| compound | space group | system | functional | remark | highest Γ-point phonon frequency [cm-1] |
|---|---|---|---|---|---|
| ordered In0.2Ga0.8Sb | R3m | at 4.5 GPa | PBEsol | without LO-TO splitting | 239 |
| L10 TiAl | - | applied [001]–[110] shear of +2.4% | PET-OMAD-S (machine-learned potential) | without LO-TO splitting | 312 |
| Al5 Ru3 | Pmm2 | - | PBEsol | without LO-TO splitting | 431 |
| Cd2 Se1 Te2 Zn1 | P3m1 | - | LDA | without LO-TO splitting | 192 |
| Pb3Sn3S2Se4 | P-3m1 | - | PET-OMAD-S (machine-learned potential) | without LO-TO splitting | 209 |
| Ca1 In2 O4 | Cmcm | under biaxial strain of +0.5% in the (100) plane | r2SCAN | without LO-TO splitting | 624 |
| Ga2 Mg1 N4 Si1 | I-42m | - | r2SCAN | without LO-TO splitting | 808 |
| Hf1 Mg1 Pt1 Zn1 | F-43m | at 15 GPa | HSE06 | without LO-TO splitting | 313 |
| Sc4InB2S | P-6m2 | - | PET-MAD-S 1.6 (machine-learned potential) | without LO-TO splitting | 518 |
| Al2 C1 O1 | P-4m2 | - | PET-OMAD-S (machine-learned potential) | without LO-TO splitting | 785 |
| In1 Sb1 Sn1 | P6_3mc | - | HSE06 | without LO-TO splitting | 139 |
| pyrite-type ZnS2 | - | - | PBEsol | without LO-TO splitting | 490 |
| As4 Cd1 Ge2 Mg1 | I-4 | - | PET-OMat-S (machine-learned potential) | without LO-TO splitting | 278 |
| Mg1 Sc1 Zr1 | I4mm | - | PET-MAD-S 1.6 (machine-learned potential) | without LO-TO splitting | 229 |
| Al2 S1 Se3 Tl2 | P3m1 | under biaxial strain of -1% in the (0001) plane | r2SCAN | without LO-TO splitting | 400 |
| Ag3 Cu1 In2 | Pm | - | PET-OMat-S (machine-learned potential) | without LO-TO splitting | 162 |